Calculated properties

Within HSE, Nb on Zr's site next to interstitial F in monoclinic ZrO2 (P21/c) (charge +1, spin 1/2, about C1 symmetry, nucleus: O with 1 F at 2.11 Å, 3 Zr at 2.20 to 2.25 Å and 1 O at 2.25 Å, with the most spin) (remark: a lower, rearranged state exists) is found to have a ¹⁷O Fermi contact term of -62.2 MHz, a uniaxial hyperfine constant b of the oxygen-17 nucleus (A∥ = a + 2b) of -117 MHz, a ¹⁷O NQCC of -11.8 MHz, a nuclear quadrupole coupling asymmetry η of 0.18, a site spin magnetisation (Voronoi-cell integration) of 0.736 electrons and an integrated s spin density inside the atomic PAW sphere of 0.013 electrons.

The reaction Sn* + 4 F* + 3 Hacnac(g) → Sn vacancy + SnF(acnac)3(g) + 3 HF(g) (acnac = 4-iminopent-2-en-2-olate) at a top Sn atom (originally bonded to 6 F) on SnF4(001) (1.65 nm² cell) was studied in r²SCAN+rVV10 (remark: this method missed its lab check on which materials etch), where its overall ΔE per removed atom equals 4.32 eV.

Within transition-state theory with Eckart tunneling on CCSD(T)//ωB97X-D3(BJ), the gas-phase ligand exchange TiHF3 + SiH4 → TiH2F2 + SiH3F (remark: not checked against measurements; its basis overbinds saddles with such heavy atoms, so the barrier is probably too low) is found to have a log₁₀ of the rate coefficient in cm³ molecule⁻¹ s⁻¹ at 100 °C in the high-pressure limit of -24.8, a log₁₀ of the rate coefficient in cm³ molecule⁻¹ s⁻¹ at 200 °C in the high-pressure limit of -22.3, a log₁₀ of the rate coefficient in cm³ molecule⁻¹ s⁻¹ at 300 °C in the high-pressure limit of -20.6 and a log₁₀ of the rate coefficient in cm³ molecule⁻¹ s⁻¹ at 400 °C in the high-pressure limit of -19.4.

Within harmonic transition-state theory on RPBE//rev-vdW-DF2, the reaction SiHI2* → SiHI* + I* on Co/Si-terminated CoSi2(110) is found to have a log10 of the forward rate coefficient in s⁻¹ at 200 °C of 11.2, a log10 of the forward rate coefficient in s⁻¹ at 300 °C of 11.4, a log10 of the forward rate coefficient in s⁻¹ at 400 °C of 11.6 and a log10 kb (s⁻¹ per site, unit coverages) at 300 °C of 10.0.

A defect pair of a B dopant on a Ga site and a N self-interstitial in GaN (charge 0, Cs symmetry, local vibrational mode: the 6th highest of 10, mostly of atoms other than the defect's N and B, in a phonon gap) was studied in r²SCAN (remark: its lab check passed, but had no case like this), where its harmonic wavenumber ν̃ equals 481 1/cm, its ω_harm (defect B: ¹¹B → ¹⁰B) equals 483 1/cm and its harmonic vibrational wavenumber after ¹⁴N → ¹⁵N isotopic substitution of one N atom 1.36 Å from the defect's N equals 476 1/cm.

the gas-phase dissociation ZrH(vinyl)3 → Zr(vinyl)3 + H was studied in ωB97M-V//ωB97X-D3(BJ) (remark: not checked against measurements), where its dissociation energy at 0 K equals 3.01 eV.

Within rev-vdW-DF2, CpHf(N(CH3)2)2 on Hf/N-terminated HfN(100) is found to have a maximum C-C bond length within the adsorbate of 1.43 Å.

AlI3 adsorbed on Al-terminated Al3Ta(110) precovered with 15.1 F per nm² (1.4 nm² cell) was studied in rev-vdW-DF2 (remark: the surface itself rearranges; the layer rearranges into a lower form than its reference; it may split as it lands; the layer has a lower arrangement that the search missed; the search may have missed a lower arrangement of the layer; may include a further rebuilding of the surface), where its nearest surface Al distance from adsorbate I equals 2.76 Å and its longest intra-adsorbate Al-I bond length equals 2.65 Å.

The reaction C-H* + ZnEt2 → C-ZnEt* + C2H6 (ligand exchange on a hydrogen-ended surface) on H-terminated diamond(111) with one H on each top C atom (0.88 nm² surface cell) was studied in RPBE//r²SCAN+rVV10 (remark: not checked against measurements), where its adsorption energy prior to reaction, negative for binding equals 0.29 eV, its energy of reaction between isolated reactants and isolated products equals 0.26 eV, its energy of the adsorbed products relative to the separated reactants, before desorption equals 0.44 eV and its desorption energy of the gaseous product equals -0.17 eV.

Within HSE06 ΔSCF on r²SCAN+rVV10 geometries, a C atom (in a molecule with no bond to the surface; bonded to O and 2 C; one of 2 alike) of intact adsorbed 2,2,6,6-tetramethyl-3,5-heptanedione (enol) on (101) face of alpha-cristobalite SiO2 carrying 4.9 hydroxyls per square nanometre as single silanols (surface coverage 0.61 nm⁻²) (remark: not checked against measurements) is found to have a core-level C 1s binding-energy shift (relative to C bonded to O and 2 C in gaseous Hthd, a mean over 2 such atoms) of 0.42 eV.

Within r²SCAN molecular dynamics, the recoil ejection of OH from the surface of hydroxylated α-Al2O3(0001), with 5.1 terminal OH and 5.1 bridging OH per nm² (6.835 eV of recoil energy imparted along the outward normal to the entire OH moiety, attached via 1 O–Al bond with its O lying 0.61 Å beneath the topmost atom, 1.37 nm² simulation cell, 0 K, single run) is found to have an upward displacement of the OH after 6.39 fs of 0.53 Å, an upward displacement of the OH after 14.08 fs of 1.05 Å, an upward displacement of the OH after 23.03 fs of 1.52 Å, an upward displacement of the OH after 36.53 fs of 2.05 Å and an upward displacement of the OH after 51.53 fs of 2.52 Å.

potassium-substituted perovskite BaTiO3 with 1 O vacancy, 2 K for Ba per 8 formula units (lowest-energy configuration found, relaxed to zero stress, space group Cm) was studied in r²SCAN+rVV10 (remark: not checked against measurements), where its mean distance between barium and its coordinating neighbours equals 2.811 Å, its shortest nearest-neighbour bond length at Ba sites equals 2.692 Å, its effective coordination number (ECoN) of Ba equals 11.2, its maximum Ba displacement from the ideal position equals 0.15 Å, its mean distance between potassium and its coordinating neighbours equals 2.829 Å and its shortest nearest-neighbour bond length at K sites equals 2.755 Å.

Within r²SCAN+rVV10, the reaction Si-C + HCl → Si-Cl + H-C of one molecule with one Si-C bond in amorphous hydrogenated silicon carbide (a-SiC:H) containing 42 at.% hydrogen (Si40C44H60 model) (product, representative 1.95 Å bond, attacked Si with 1 H + 3 C neighbours, leaving C with 4 Si neighbours at 108°, 109° and 110° to the bond) (remark: the glass is a bond-switching model) is found to have a QTAIM charge of the attacked Si center of 2.76 e, a net Bader charge on the departing C of -2.05 e, a Bader effective charge of the Cl atom originating from the molecule of -0.77 e and a net Bader charge on the transferring H of 0.06 e.

Within rev-vdW-DF2, a parallel bilayer of MgBr2 on GaSe sliding from AbbA BcA to AbbA CaB stacking (sites lettered from the bottom, anions in capitals, strained to a common lattice) (remark: not checked against measurements) is found to have a unit-cell parameter of 3.800 Å, a Δ(V_vac,top − V_vac,bottom) of 17.5 mV and a 2D ferroelectric polarization (half the magnitude of the out-of-plane dipole change per area on switching) of 0.077 pC/m.

the reaction Si2H6* → 2 SiH3* on Si-terminated Mo3Si(110) precovered with 7.4 Br per nm² (1.35 nm² cell) was studied in r²SCAN+rVV10//rev-vdW-DF2 (remark: the same calculation in rev-vdW-DF2 missed its lab check on clean surfaces' barriers; the saddle has no imaginary mode on a rigid slab; the layer rearranges into a higher form than its reference, and a lower one may exist; the saddle is mainly another motion than the bond's breaking; it binds differently on the clean surface; the clean surface's value is doubtful), where its ΔETS relative to the clean surface (gas-phase reference for both) equals 4.79 eV.

A defect pair of a Ge dopant on an Al site and a Si dopant on an Al site in AlN (charge +1, spin 1/2, about Cs symmetry, nucleus: N with 3 Al at 1.87 to 1.91 Å and 1 Ge at 1.96 Å, 1.96 Å from the atom with the most spin) was studied in HSE (remark: this charge is never the stable one), where its principal component of A(¹⁴N) with the smallest absolute value equals 54.3 MHz, its intermediate-magnitude principal value of the ¹⁴N hyperfine tensor equals 54.6 MHz, its largest-magnitude principal component of the nitrogen-14 hyperfine interaction equals 74.3 MHz and its core-polarization correction to the ¹⁴N Fermi-contact hyperfine coupling equals -5.63 MHz.

Within r²SCAN on r²SCAN+rVV10 geometries, a free-standing (101) film of 5 cation layers cut from tetragonal (P42/nmc) Hf0.5Zr0.5O2 (indexed on a 3.6 × 3.6 × 5.2 Å cell, Hf and Zr in alternate planes, with 3 HCl taken up on each face per 45 Å² cell) (remark: not checked against measurements; it may have no barrier to the lower form; only metastable) is found to have an E_surf (mean of both faces, relative to the crystal and free HCl at 0 K) of -0.15 J m⁻².

Within HSE06 on r²SCAN geometries, interstitial Co in a-SiCN:H with 21 at.% H (charge q = 0, average of all cells) (remark: not checked against measurements; the glass is a bond-switching model; the guest binds to a flaw of the glass in some cells; charge or spin leaves the guest in some cells; an electronic state is unsure) is found to have a migration barrier over 10 Å from the lowest-energy site of 2.31 eV.

Within rev-vdW-DF2 with HSE06 band edges, Ni on As's site in alpha-As2Te3 (C2/m) (on the 4i site with 6 Te neighbours at a mean 2.88 Å, with the pure elements as reservoirs) (remark: not checked against measurements) is found to have a defect formation energy E^f for a mid-gap Fermi level of 0.06 eV and a favored charge state for the Fermi level at the gap center of 1 e.

AbbA BccB stacking of GaSe-type Ga2SSe (S-Ga-Ga-Se from the bottom) on GaSe-type Ga2SSe (Se-Ga-Ga-S from the bottom) (registry given bottom first, anions in caps) was studied in optB86b-vdW (remark: not checked against measurements), where its dipole potential step (upper vacuum relative to lower vacuum) equals -8.4 mV, its frequency of the shearing vibration between rigid layers equals 15.5 1/cm, its interlayer breathing mode of rigid layers equals 27.6 1/cm and its ⟨φ⟩_top − ⟨φ⟩_bottom (layer averages of the electrostatic potential at the atoms) equals -9.0 mV.

A Tc dopant on a Hf site in monoclinic HfO2 (P21/c) (defect charge of +3) was studied in r²SCAN (remark: such values missed their lab check, which had only other elements; the frozen core may make Hf's shifts 10 to 20% too large), where its initial-state Hf 4f core-level binding energy shift relative to the pristine crystal for an atom 4.0 Å from the defect center equals 0.79 eV.

Within r²SCAN, Be-doped Si3Ge (P-4m2, 6.25% of Ge sites substituted, 7.5×10²⁰ cm⁻³) (atomically ordered alloy, neutral dopants on a regular lattice, r2SCAN cell of the dopant-free crystal, SOC off) (remark: not checked against measurements) is found to have an Ω_cell × rms hole–dopant matrix element Mkk′ for k and k′ 0.57 Å⁻¹ apart at 0.32 eV from the band edge of 100 eV Å³.

Cd-substituted perovskite CaTiO3 (1 Cd on Ca sites per 8 formula units) (relaxed cell with no stress, space-group Pm) was studied in r²SCAN+rVV10 (remark: not checked against measurements), where its computed bandgap equals 2.86 eV.

Within r²SCAN+rVV10, monoclinic (P21/c) HfO2 with Y on 3.12% of the cation sites and P on 3.12% of the cation sites (stress-free, one quasi-random Hf30YPO64 cell) is found to have a direction-averaged clamped-strain static permittivity of 17.0, a smallest principal static relative permittivity, strain-clamped of 14.6, an intermediate principal static dielectric constant (strain-clamped) of 17.4 and a largest principal static relative permittivity ε^S of 19.1.

Within HSE06 on r²SCAN geometries, P63mc AlN containing 1.3×10²¹ cm⁻³ of Tl_Al substitutional defects (2.78% of Al sites) (periodic dopants in charge state q = 0, undoped lattice parameters from r2SCAN, w/o SOC) (remark: this method missed its lab check) is found to have a computed doping-induced change in the separation of the host-like conduction and valence band edges of -0.678 eV.

Within r²SCAN+rVV10//rev-vdW-DF2, SiH3Cl adsorbed on Co/Si-terminated CoSi(100) precovered with 3.4 CO per nm² (1.17 nm² cell) (remark: the same calculation in rev-vdW-DF2 missed its lab check on clean surfaces; it may split as it lands; the slab's lower magnetic state isn't used) is found to have an adsorption energy, with more negative values meaning stronger binding of -1.89 eV.

a substrate-free HfO2 film 6 cation layers thick, cut parallel to the (001) plane of the monoclinic P21/c crystal (dopants in the second cation layer: 2 Sm for Hf and 1 O vacancy in a bare 2×1 cell of 53 Å²) was studied in r²SCAN+rVV10 (remark: not checked against measurements; includes a move of the O vacancy to the surface; the k-mesh can miss a band edge; 4f levels left out), where its IE (dopant-side face) equals 6.29 eV, its ionisation energy of the far face equals 7.41 eV, its depth of the conduction band minimum below the vacuum level of the face near the dopants equals 2.79 eV, its EEA at the face opposite the dopant side equals 3.91 eV and its computed bandgap (counting any surface states) equals 3.50 eV.

A C atom (bonded to 2 C and O) of intact adsorbed acetylacetone (enol) on bare Si(111), with adatoms and rest atoms (2×2) (coverage 0.65 per nm²) was studied in r²SCAN ΔSCF on r²SCAN+rVV10 geometries (remark: not checked against measurements; the real surface's full reconstruction is left out; at best metastable, as a reacted form is lower; less sure, as electrons probably drifted into a level that the hole pulls down), where its C 1s XPS chemical shift with respect to the C atom of gaseous acetylacetone that is bonded to O and 2 C and lies 1.31, 1.38 and 1.49 Å from its non-hydrogen neighbours equals -2.16 eV and its final-state (screening) part of the C 1s shift (relative to C bonded to O and 2 C in gaseous Hacac, 1.31, 1.38 and 1.49 Å from its heavy neighbours) equals -2.13 eV.

A defect pair of a B-on-N antisite and a B-on-N antisite in h-BN (at the measured lattice, charge -2, atom: B with 4 B at 1.58 to 1.90 Å, part of the defect) was studied in r²SCAN ΔSCF (remark: such values missed their lab check, which had only other elements), where its ΔBE(B 1s) vs. defect-free bulk equals -7.01 eV, its B 1s BE shift due to initial-state effects, relative to the perfect lattice equals -5.82 eV and its ΔEB(B 1s) due to final-state effects (vs. the pristine host) equals -1.19 eV.

Within r²SCAN, an O atom (bonded to 3 In and 1 Zn; 2.70 Å from the defect) at an O vacancy with one H 2.8 Å away (charge -1; as H on metal; the missing O was bonded to 3 In; the metals nearest to the vacant site are In at 1.5 Å, In at 1.9 Å, In at 2.3 Å, In at 2.8 Å and In at 3.4 Å) in amorphous oxide of In and Zn in the atomic ratio 5:1 (remark: not checked against measurements; a learned potential made the glass; metals trap two of the electrons, and in HSE06 such forms are almost never as stable as charge +1; without the cell's charged background, about 0.2 eV higher per unit of positive charge; with the core hole its sign may differ) is found to have an O 1s BE shift (initial state only) vs. mean O BE of the defect-free film of 0.40 eV and an O 1s binding energy shift in the initial-state approximation, relative to the same atom without the defect of 0.09 eV.

heavily carbon-doped InAlP2 (P-4m2) with 12.5% aluminum-site substitution (1.4×10²¹ cm⁻³) (ordered (non-random) alloy, ordered array of neutral dopants, undoped-host r2SCAN cell, site point group Cs, SOC off) was studied in HSE06 on r²SCAN geometries (remark: not checked against measurements; another form is close in energy, and other methods may prefer it; the valence band edge is ill-defined), where its computed average minority-spin in-gap impurity band energy relative to the VBM equals 1.82 eV, its computed E_min − EV for the minority-spin impurity band in the band gap equals 1.63 eV, its computed energy from the top of the valence band to the top of the minority-spin impurity band within the bandgap equals 1.89 eV, its occupancy of the minority-spin in-gap impurity band equals 0.0 %, its in-gap IB weight on C (minority spin, ↓) equals 31 % and its weight of the minority-spin in-gap impurity band on the neighbors of C equals 18 %.

Ni(CH2CHCH2)2 on N(CH3)2-precovered (2.9 nm⁻²) Ni-terminated δ-Ni2Si(100), b<a<c (surface cell area 1.05 nm²) was studied in RPBE//rev-vdW-DF2 (remark: the same calculation in rev-vdW-DF2 missed its lab check on clean surfaces; the layer rearranges into a higher form than its reference, and a lower one may exist; an adsorbed state may be short-lived), where its adsorption energy, with more negative values meaning stronger binding equals 0.88 eV.